First-principles data

Ti3Mo2Ni in P4/mmm, Cr substituting for Mo, 1 in 8 / HSE (remark: doubtful: it includes the strain energy of another functional's geometry) / energy of substitution -0.17 eV
stannite Cu2CdSiTe4, iridium substitutional on cadmium, 1-in-4 replacement / HSE (remark: doubtful: it includes the strain energy of another functional's geometry) / energy of substitution 2.48 eV
RhNiP (rhodium nickel phosphide) in P4/nmm, #129, copper substitutional on nickel, 1-in-8 replacement / r²SCAN+rVV10 (remark: doubtful) / energy of substitution 1.12 eV
KCuS (potassium copper sulfide) in P63/mmc, #194, barium substitutional on potassium, 1-in-8 replacement / r²SCAN+D3(BJ) / energy of substitution 0.01 eV
CdO (cadmium(II) oxide) in I4/mcm, #140, nitrogen substitutional on oxygen, 1-in-16 replacement / r²SCAN+D3(BJ) / energy of substitution 4.75 eV
1T'-tantalum ditelluride, antimony substitutional on tellurium (site 3 of 3), 1-in-18 replacement / vdW-DF-cx (remark: doubtful: it includes the strain energy of another functional's geometry) / energy of substitution 0.84 eV
wurtzstannite copper zinc tin sulfide, bismuth substitutional on sulfur (site 3 of 3), 1-in-16 replacement / GGA-PBEsol / energy of substitution 2.44 eV
Gd2Ge2O7 (gadolinium pyrogermanate) in C2/m, #12, sulfur substitutional on oxygen (site 3 of 3), 1-in-21 replacement / SevenNet-l3i5 (machine-learned potential) / energy of substitution 2.72 eV
In3AlAs2Sb2 in Pmm2, #25, selenium substitutional on arsenic (next to 4 In), 1-in-8 replacement / optPBE-vdW (remark: doubtful: it includes the strain energy of another functional's geometry) / energy of substitution -0.22 eV
Sr2WAgO6 (strontium tungsten silver oxide) in C2/m, #12, lanthanum substitutional on strontium, 1-in-6 replacement / r²SCAN / energy of substitution -2.87 eV
Y-Au-Al compound YAu8Al2 in C2/m, #12, lanthanum substitutional on yttrium, 1-in-4 replacement / HSE / energy of substitution 0.15 eV
GeS2 (germanium(IV) sulfide) in P42/nmc, #137, vanadium substitutional on germanium, 1-in-8 replacement / rVV10 / energy of substitution -1.17 eV
Ti-Nb compound Ti3Nb13 in Amm2, #38, scandium substitutional on titanium (next to 12 Nb and 2 Ti), 1-in-6 replacement / MACE-MPA-0 (machine-learned potential) / energy of substitution 0.35 eV
Ga7AsSb6 in Imm2, Sn substituting for Sb (site 3 of 3), 1 in 12 / r²SCAN+rVV10+SOC (remark: doubtful: it includes the strain energy of another functional's geometry) / energy of substitution 0.71 eV
Ca2Pd4Ge3Si in C222, #21, zirconium substitutional on calcium, 1-in-6 replacement / PET-OMat-S (machine-learned potential) / energy of substitution 0.68 eV
Hg3As2Cl2 in P-1, #2, selenium substitutional on chlorine, 1-in-10 replacement / rVV10 (remark: doubtful) / energy of substitution 1.31 eV